GaAl2P3 (010) (space group Imm2) (11.6 Å film) was studied in WC, where its ionisation energy equals 5.56 eV.
Within r2SCAN+D4, a thin film exposing the (11-20) face of lithium gallium selenide (about 8 Å thick (on the ordered crystal's own axes), with Te for the outermost Se) is found to have an ionisation energy of 5.94 eV.
Li2HfN2 (10-11) (space group P-3m1) (5.0 Å film) was studied in PBE0@PBE, where its ionisation energy equals 3.73 eV.
Within r2SCAN meta-GGA, the (11-20) surface of CaGaGeH (space group P3m1) (10.4 Å film) is found to have an ionisation energy of 4.26 eV.
SrMg2N2 (11-20) (space group P-3m1) (5.5 Å film) was studied in HSE06 hybrid DFT, where its ionisation energy equals 3.76 eV.
Within rev-vdW-DF2, an isolated sheet of GeSb2Se4 (space group R3m) (1 layer) (remark: doubtful) is found to have an ionisation energy of 5.05 eV.
Within PBE+D3(BJ), LiC (010) (space group Immm) (12.1 Å film) is found to have an ionisation energy of 6.21 eV.
The (010) surface of TiGeO4 (space group Cmmm) (6.4 Å film) was studied in PBE+U, where its ionisation energy equals 7.72 eV.
Within LAK, anatase-type tin dioxide (001) (space group I41/amd) (15.6 Å film) is found to have an ionisation energy of 6.65 eV. In the lab, SnO2 (P42/mnm) shows an ionisation energy of 8.6 eV.
Within DFT (PBE), yttrium chromite (100) (space group Pnma) (5.6 Å film) (remark: not the ground state) is found to have an ionisation energy of 3.96 eV.
The (0001) surface of beta-Si3N4 (space group P63/m) (7.3 Å film) was studied in PBE+D3, where its ionisation energy equals 5.76 eV.
Within DFT-LDA, a sheet of HfSnS4 (space group C2/m) (2 layers) is found to have an ionisation energy of 6.69 eV.
The (11-20) surface of Ge5Si (space group P3m1) (8.1 Å film, hydrogen-capped) was studied in HSE06 hybrid DFT, where its ionisation energy equals 4.94 eV.
2H-silver aluminate (11-20) (4.3 Å film) was studied in HSE06@PBE, where its ionisation energy equals 6.27 eV.
An isolated sheet of Sb2Se2Te was studied in PBEsol+D3(BJ), where its ionisation energy equals 5.57 eV.
InAl2P3 (010) (space group Imm2) (11.9 Å film) was studied in DFT (PBE), where its ionisation energy equals 5.53 eV.
Within DFT (PBEsol), CuPt-ordered In0.5Ga0.5P (11-20) (6.1 Å film) is found to have an ionisation energy of 5.32 eV.
ordered Sn0.5Ge0.25Si0.25 (11-20) (space group R3m) (8.7 Å film, hydrogen-capped) was studied in DFT (PBE), where its ionisation energy equals 4.61 eV.
silica (100) (space group I41/amd) (7.0 Å film) was studied in r2SCAN+rVV10, where its ionisation energy equals 7.46 eV. As measured, SiO2 (amorphous) has an ionisation energy of 9.4 eV.
Within HSE06 hybrid DFT, zinc-blende cadmium selenide (110) (space group F-43m) (10.7 Å film) is found to have an ionisation energy of 6.22 eV. As measured, CdSe (phase not stated) has an ionisation energy of 6.62 eV (single crystal, (110) face, 1x1 surface).
Within rev-vdW-DF2, the (100) surface of PbFBr (space group P4/nmm) (10.4 Å film) is found to have an ionisation energy of 6.21 eV.
InGaAlN3 (100) (space group P21) (9.8 Å film) was studied in r2SCAN+D4, where its ionisation energy equals 5.54 eV.
Within DFT (PBEsol), HgP4 (010) (space group P21/c) (13.0 Å film) is found to have an ionisation energy of 4.88 eV.
In5N4As (100) (space group Imm2) (7.3 Å film) was studied in r2SCAN meta-GGA, where its ionisation energy equals 5.20 eV.